| Compound | Symmetry | System | Theory | Remark | Result |
|---|---|---|---|---|---|
| Au$_{4}$GeO$_{4}$ | P4$_{2}$/n, No. 86 | - | DFT (PBEsol) | doubtful: two programs disagree under PBEsol | formation energy -0.35 eV per atom |
| Cd5SeTe4 | I-4m2 | (100) surface, 4.5 Å film | DFT (PBEsol) | - | surface energy 0.24 J/m² |
| Cr4Ni | Fmmm | (010) surface, 7.7 Å film | r2SCAN meta-GGA | - | surface energy 3.26 J/m² |
| monoclinic Cu$_{2}$SiS$_{3}$ | - | vanadium substituting for Si, with 25% vanadium | mTASK | - | net spin moment of the cell 1 μB; largest spin moment on one atom 1.889 μB |
| InCo$_{4}$Mn | F-43m, No. 216 | $\mathrm{V_{In}}^{0}$, 24-atom supercell | r2SCAN meta-GGA | - | mean outward shift of the defect site's first shell of neighbours -0.047 Å; largest shift of a host atom 0.112 Å |
| lizardite-1T (Mg$_{3}$H$_{4}$Si$_{2}$O$_{9}$) | - | isolated sheet, 1L | rVV10 | doubtful | electron affinity 1.15 eV |
| Si$_{2}$S$_{3}$Se | Cm, No. 8 | $\mathrm{Cl_{S}}$ (site 2 of 3), 1-in-24 replacement | HSE06+D3 | - | theoretical widest gap near the Fermi level 2.618 eV; theoretical gap between filled and empty levels 0.953 eV; net spin moment of the cell 1 μB; largest spin moment on one atom 0.148 μB |
| HgAg$_{2}$GeSe$_{3}$Te(010) surface | Cm, No. 8 | 12.6 Å thick film | MS0 | doubtful: it includes the strain energy of another functional's geometry | surface energy 0.24 J/m² |
| SnTiS$_{2}$Se$_{2}$ | Imm2, No. 44 | $\mathrm{Sb_{Ti}}$, 1-in-6 replacement | r2SCAN meta-GGA | - | lattice constant a 7.214 Å; lattice constant b 7.538 Å; lattice constant c 10.63 Å; mean distance from the doped site to its 6 nearest neighbours 2.616 Å; change in volume per atom 1.574 % |
| CaRuB | P4/nmm | neutral Ru interstitial, 24-atom cell | HSEsol | - | density of states within about 0.4 eV of the Fermi level 0.411 states/eV per atom |
| SnK$_{2}$Br$_{4}$(100) surface | C2/m, No. 12 | 12.4 Å thick film | PET-OMat-S (machine-learned potential) | - | surface energy 0.07 J/m² |
| Sc4Zn | I4/mmm | - | r2SCAN meta-GGA | - | density of states within about 0.4 eV of the Fermi level 1.350 states/eV per atom |